{"compound": "Sc2InN3", "space_group": "Pmmm, orthorhombic", "system": "Zn_In center, 1 in 4", "method": "r2SCAN+rVV10", "ΔE_sub [eV]": 1.17}
{"compound": "In4N2PAs", "space_group": "P3m1, trigonal", "system": "N_P[0] center, 32-atom cell", "method": "OFR2", "density of states within about 0.4 eV of the Fermi energy [states/eV per atom]": 0.107}
{"compound": "BaZn2Bi2", "space_group": "I4/mmm", "system": "P substituting for Bi, 25% P", "method": "optB88-vdW", "remark": "doubtful", "density of states within about 0.4 eV of the Fermi energy [states/eV per atom]": 0.294}
{"compound": "TaNb7N5", "space_group": "Amm2, orthorhombic", "system": "V_Nb[0] center (site 2 of 4), 26-atom cell, from the pure elements", "method": "BEEF-vdW", "remark": "doubtful: it includes the strain energy of another functional's geometry", "ΔEf [eV]": 1.81}
{"compound": "PbSnSe2", "space_group": "P4/nmm, tetragonal", "system": "(1 0 0) surface, 8.7 Å film", "method": "HSE06", "computed direct band gap [eV]": 1.269}
{"compound": "AgAl7", "space_group": "R-3m", "system": "(11-20) surface, 4.3 Å film", "method": "HSEsol", "computed band-gap energy [eV]": 0.00}
{"compound": "In2GeSiO7", "space_group": "Cm, monoclinic", "system": "Pb_In center, 1 in 6", "method": "DD-r2SCANH", "remark": "doubtful", "computed maximum gap around the Fermi energy [eV]": 2.240}
{"compound": "Ni3CuAl2", "space_group": "P4/mmm, tetragonal", "system": "(1 0 1) surface, 8.2 Å film", "method": "HSE06", "work function Φ [eV]": 4.15}
{"compound": "Pt6Ni5Al", "space_group": "C2/m, monoclinic", "system": "(1 0 0) surface, 6.5 Å film", "method": "PBEsol", "mean distance to the closest neighbouring atom [angstrom]": 2.556, "geometric slab thickness excluding atomic radii [angstrom]": 4.285, "shortest nearest-neighbor distance [angstrom]": 2.546}
{"compound": "RhGaO4", "space_group": "I41md, tetragonal", "method": "SevenNet-l3i5 (machine-learned potential)", "heat of formation [eV/atom]": -1.02}
{"compound": "SrRhAuGa2", "space_group": "Cmme, orthorhombic", "system": "Co_Rh center, 1 in 6", "method": "PBEsol", "ΔE_sub [eV]": 1.29}
{"compound": "Y2Nb2C3", "space_group": "C2/m", "system": "(001) surface, 10.9 Å film", "method": "HSE06", "remark": "doubtful: it includes the strain energy of another functional's geometry", "specific surface energy [J/m²]": 1.79}
{"compound": "Cd2Zn3S2Se3", "space_group": "R3m, rhombohedral", "method": "Stillinger-Weber (force field)", "remark": "without LO-TO splitting", "highest-frequency Γ mode without LO–TO splitting [1/cm]": 428}
{"compound": "wolframite-type ScNbO4", "space_group": "P2/c, monoclinic", "system": "Ge_Nb center, 1 in 8", "method": "optB88-vdW", "M_tot per cell [Bohr magnetons]": 0.999, "maximum atom-resolved spin moment [Bohr magnetons]": 0.251}
{"compound": "MgYAl4", "space_group": "P-3m1, trigonal", "system": "(10-10) surface, 4.8 Å film", "method": "r2SCAN+rVV10+SOC", "remark": "doubtful: it includes the strain energy of another functional's geometry", "specific surface energy [J/m²]": 1.16}
{"compound": "RuSeTe", "space_group": "P213, cubic", "system": "Ru_Te[0] center, 24-atom cell, from the pure elements", "method": "r²SCAN", "ΔEf [eV]": 3.23}
{"compound": "Al2WO6", "space_group": "P-31m, trigonal", "method": "r²SCAN", "computed direct band gap [eV]": 3.209}
{"compound": "In2Ga4P3As3", "space_group": "P1, triclinic", "system": "As_In[0] center (next to 2 As and 2 P), 24-atom cell", "method": "r²SCAN", "average outward displacement of the defect's nearest neighbors [angstrom]": -0.011, "largest displacement magnitude among host-lattice atoms [angstrom]": 0.225}
{"compound": "VPt3Te8", "space_group": "P-3m1, trigonal", "system": "Hf_Pt center (site 2 of 2), 1 in 9", "method": "HSE06+D3(BJ)", "M_tot per cell [Bohr magnetons]": 5.25, "maximum atom-resolved spin moment [Bohr magnetons]": 2.078}
{"compound": "Ti6Fe2CoIr3", "space_group": "I4mm, tetragonal", "method": "PBEsol", "cell volume per atom [Å^3/atom]": 13.6}
{"compound": "CaPd2Sb", "space_group": "Pnma", "system": "(100) surface, 11.3 Å film", "method": "HISS", "density of states within about 0.2 eV of the Fermi energy [states/eV per atom]": 0.401}
{"compound": "NaInGe", "space_group": "F-43m, cubic", "system": "Hg_Na center, 1 in 8", "method": "r²SCAN", "unit cell dimension a [angstrom]": 6.632, "avg. dopant–NN distance (4 neighbors) [angstrom]": 2.826, "lattice volume change on a per-atom basis [%]": 1.413}
{"compound": "ScZnVO4", "space_group": "Imma", "system": "S substituting for O (next to 2 Sc, 1 V and 1 Zn), 1 in 16", "method": "BEEF-vdW", "spin polarization around the Fermi energy [%]": 99.36, "M_tot per cell [Bohr magnetons]": 7.999, "maximum atom-resolved spin moment [Bohr magnetons]": 1.844}
{"compound": "Hf2ZrSnSe8", "space_group": "P3m1, trigonal", "system": "S_Se center (site 2 of 8), 1 in 24", "method": "r2SCAN+D3(BJ)", "ΔE_sub [eV]": -0.45}